First-principles data

formula; symmetry; functional; shear modulus [GPa]; Young's modulus [GPa]
monoclinic TiV3O9; P2_1, monoclinic; r2SCAN+U; 55; 133
rhombohedral Mn2CrSbO6; R3, rhombohedral; r2SCAN+U; 60; 160
BaCdSbF; P4/nmm; r2SCAN+rVV10; 24; 60
orthorhombic Sc5SbSe4; Immm, orthorhombic; r2SCAN+rVV10; 46; 116
hexagonal KZnAs; P6_3/mmc, hexagonal; r²SCAN; 26; 64
tetragonal ZrTiAs; I4/mmm, tetragonal; r²SCAN; 78; 198
orthorhombic potassium trithionate; Pnma, orthorhombic; r²SCAN; 9; 22
monoclinic MgCo4(TeO3)4Cl2; C2/c, monoclinic; r2SCAN+U+rVV10; 25; 63
RhIr5; P4/mmm; r2SCAN+rVV10; 235; 583
stannite-type CuZn2GaSe4; -; r²SCAN; 31; 81
Mn2AlC; P63/mmc; r²SCAN; 111; 272
LiSrN; P42/mmc; r²SCAN; 29; 76
orthorhombic yttrium(III) selenide; Fddd, orthorhombic; r²SCAN; 28.2; 70
orthorhombic silicon monoselenide; Cmc2_1, orthorhombic; r2SCAN+rVV10; 21; 51
tetragonal ordered MgTe0.2Se0.8; I-4m2, tetragonal; r2SCAN+rVV10; 16; 43
orthorhombic strontium iodide; Pnma, orthorhombic; r²SCAN; 8; 21
triclinic BaAlGe5O2N7; P1, triclinic; r²SCAN; 67; 167
cubic strontium indate; Fd-3m, cubic; r2SCAN+rVV10; 29; 81
Pr2CuFeO6; P21/c; r2SCAN+U+rVV10; 81; 210
monoclinic sodium pertechnetate; P2_1/c, monoclinic; r2SCAN+rVV10; 10; 26
chalcopyrite copper indium sulfide; I-42d, tetragonal; r2SCAN+rVV10; 26; 71
rhombohedral PN5S3F2; R3m, rhombohedral; r2SCAN+rVV10; 8; 20
tetragonal MnGaAl2; I4/mmm, tetragonal; r²SCAN; 54; 135
Pb8Te; R-3m; r²SCAN; 6; 17